First-principles data

r²SCAN+D3(BJ) gives Te substituting for Cl in Sb4O5Cl2 (P21/c) (1 in 8) a net spin magnetic moment per cell of 1 Bohr magnetons and a highest spin moment of any atom of 0.430 Bohr magnetons.

vdW-DF gives cadmium at the lithium position in orthorhombic CaLiSb (#62) (site fraction 1/8) (remark: doubtful) a net spin magnetic moment per cell of 0.214 Bohr magnetons and a highest spin moment of any atom of 0.033 Bohr magnetons.

PBEsol+SOC predicts that a neutral Cd vacancy in MgCdZnO3 (P63mc) (48-atom cell) (remark: doubtful: the moment doesn't fit the electron count, so bands are partly filled on this k-mesh) has a net spin magnetic moment per cell of 1.725 Bohr magnetons, a highest spin moment of any atom of 0.359 Bohr magnetons and a maximum absolute local orbital moment of 0.004 Bohr magnetons.

r²SCAN+rVV10 predicts that Mn substituting for Mo in Mg2Mo3O8 (P63mc) (1 in 6) (remark: doubtful: a label or description may not fit the structure that was computed) has a net spin magnetic moment per cell of 1 Bohr magnetons and a highest spin moment of any atom of 1.950 Bohr magnetons.

HSE06 gives palladium at the copper position in stannite-type HgCu2GeS4 (site fraction 1/8) (remark: doubtful) a net spin magnetic moment per cell of 1 Bohr magnetons and a highest spin moment of any atom of 0.447 Bohr magnetons.

optB88-vdW gives tungsten at the germanium position in orthorhombic Ga2GeO5 (#58) (site fraction 1/4) (remark: doubtful: the moment doesn't fit the electron count, so bands are partly filled on this k-mesh) a net spin magnetic moment per cell of 1.848 Bohr magnetons and a highest spin moment of any atom of 1.270 Bohr magnetons.

r²SCAN+D3(BJ)-ATM gives phosphorus at the oxygen position in rhombohedral ZnSrC2O6 (#148) (site fraction 1/24) a net spin magnetic moment per cell of 1 Bohr magnetons and a highest spin moment of any atom of 0.254 Bohr magnetons.

r²SCAN gives selenium at the nitrogen position (site 1 of 2) in orthorhombic magnesium silicon nitride (#33) (site fraction 1/16) a net spin magnetic moment per cell of 1 Bohr magnetons and a highest spin moment of any atom of 0.102 Bohr magnetons.

PBEsol predicts that tungsten at the tin position in orthorhombic calcium orthostannate (#55) (site fraction 1/4) (remark: doubtful) has a net spin magnetic moment per cell of 0.125 Bohr magnetons and a highest spin moment of any atom of 0.079 Bohr magnetons.

TM gives a neutral yttrium vacancy (site 1 of 4) in monoclinic ordered Y3Sc0.5Al0.5N4 (#10) (cell size N_atoms = 32) (remark: doubtful: the moment doesn't fit the electron count, so bands are partly filled on this k-mesh) a net spin magnetic moment per cell of 1.457 Bohr magnetons and a highest spin moment of any atom of 0.223 Bohr magnetons.

HSE06 predicts that phosphorus at the vanadium position (site 1 of 3) in monoclinic pentavanadium octasulfide (#12) (with 20% phosphorus) has a net spin magnetic moment per cell of 7 Bohr magnetons and a highest spin moment of any atom of 1.782 Bohr magnetons.

LAK predicts that cadmium at the silver position in rhombohedral AgSr2O2Br (#166) (site fraction 1/4) has a net spin magnetic moment per cell of 1 Bohr magnetons and a highest spin moment of any atom of 0.165 Bohr magnetons.

DD-r²SCANH predicts that a neutral nitrogen vacancy (site 2 of 6) in trigonal AlScYN3 (#156) (cell size N_atoms = 48) (remark: doubtful) has a net spin magnetic moment per cell of 0.500 Bohr magnetons and a highest spin moment of any atom of 0.021 Bohr magnetons.

HSE12s predicts that phosphorus at the magnesium position in antifluorite magnesium germanide (site fraction 1/16) (remark: doubtful) has a net spin magnetic moment per cell of 0.250 Bohr magnetons and a highest spin moment of any atom of 0.004 Bohr magnetons.

LDA gives a neutral Mg-on-S antisite in NaMgSO4F (C2/c) (32-atom cell) a net spin magnetic moment per cell of 2 Bohr magnetons and a highest spin moment of any atom of 0.665 Bohr magnetons.

r²SCAN gives tellurium at the iodine position in tetragonal CaCs2Cl2I2 (#139) (site fraction 1/10) a net spin magnetic moment per cell of 1 Bohr magnetons.

r²SCAN gives a neutral hydrogen vacancy (site 2 of 2) in tetragonal PtCs2H4 (#136) (cell size N_atoms = 28) a net spin magnetic moment per cell of 1 Bohr magnetons and a highest spin moment of any atom of 0.297 Bohr magnetons.

PBEsol predicts that a neutral Sc vacancy in a sheet of ScSeCl (36-atom cell) (remark: doubtful: the moment doesn't fit the electron count, so bands are partly filled on this k-mesh) has a net spin magnetic moment per cell of 0.500 Bohr magnetons and a highest spin moment of any atom of 0.190 Bohr magnetons.

r²SCAN+D4 gives Te substituting for Cl in LiAgCl2 (P-4m2) (1 in 16) a net spin magnetic moment per cell of 1 Bohr magnetons and a highest spin moment of any atom of 0.399 Bohr magnetons.

WC gives nitrogen at the oxygen position (site 6 of 6) in monoclinic SrO6Br2 (#9) (site fraction 1/24) a net spin magnetic moment per cell of 1 Bohr magnetons and a highest spin moment of any atom of 0.302 Bohr magnetons.

PBEsol gives phosphorus at the sulfur position in cubic Pd3CaS4 (#223) (site fraction 1/16) (remark: doubtful: the moment doesn't fit the electron count, so bands are partly filled on this k-mesh) a net spin magnetic moment per cell of 0.778 Bohr magnetons and a highest spin moment of any atom of 0.256 Bohr magnetons.

HSE06 predicts that a neutral gallium antisite on the antimony site in tetragonal AlGa2PSb2 (#119) (cell size N_atoms = 30) (remark: doubtful) has a net spin magnetic moment per cell of 0.250 Bohr magnetons and a highest spin moment of any atom of 0.040 Bohr magnetons.

optB88-vdW gives oxygen at the fluorine position in rhombohedral InCsF3 (#148) (site fraction 1/18) (remark: doubtful) a net spin magnetic moment per cell of 0.112 Bohr magnetons and a highest spin moment of any atom of 0.048 Bohr magnetons.

LDA gives vanadium at the titanium position in orthorhombic cadmium titanate (#26) (site fraction 1/8) a net spin magnetic moment per cell of 1 Bohr magnetons and a highest spin moment of any atom of 0.940 Bohr magnetons.

r²SCAN+D4 gives antimony at the tellurium position in orthorhombic ordered Mg0.5Cd0.5S0.5Te0.5 (#25) (site fraction 1/8) a net spin magnetic moment per cell of 1 Bohr magnetons and a highest spin moment of any atom of 0.297 Bohr magnetons.

OFR2 predicts that lithium at the zinc position in tetragonal Ta2ZnN4 (#141) (site fraction 1/4) (remark: doubtful) has a net spin magnetic moment per cell of 0.323 Bohr magnetons and a highest spin moment of any atom of 0.024 Bohr magnetons.

optB86b-vdW gives a neutral Cu interstitial in BaSnF6 (Fm-3m) (32-atom cell) a net spin magnetic moment per cell of 1 Bohr magnetons and a highest spin moment of any atom of 0.303 Bohr magnetons.

LDA gives lithium at the germanium position in rhombohedral La2MgGeO6 (#148) (site fraction 1/4) a net spin magnetic moment per cell of 3 Bohr magnetons and a highest spin moment of any atom of 0.297 Bohr magnetons.

r²SCAN+D3(BJ)-ATM predicts that the neutral copper self-interstitial in trigonal Cu3FrS2 (#164) (cell size N_atoms = 36) has a net spin magnetic moment per cell of 1 Bohr magnetons and a highest spin moment of any atom of 0.152 Bohr magnetons.

r²SCAN predicts that chlorine at the oxygen position (site 1 of 3) in B-vanadium pentoxide (with 3.33% chlorine) (remark: doubtful: the cell isn't fully relaxed) has a net spin magnetic moment per cell of 1 Bohr magnetons and a highest spin moment of any atom of 0.566 Bohr magnetons.

r²SCAN+rVV10 predicts that antimony at the tellurium position in monoclinic ordered CdS0.6Te0.4 (#8) (site fraction 1/6) (remark: doubtful: the moment doesn't fit the electron count, so bands are partly filled on this k-mesh) has a net spin magnetic moment per cell of 0.667 Bohr magnetons and a highest spin moment of any atom of 0.202 Bohr magnetons.

r²SCAN+rVV10 predicts that vanadium at the titanium position (site 1 of 4) in rhombohedral ordered TiPtGe0.75Si0.25 (#160) (site fraction 1/12) has a net spin magnetic moment per cell of 1 Bohr magnetons and a highest spin moment of any atom of 1.336 Bohr magnetons.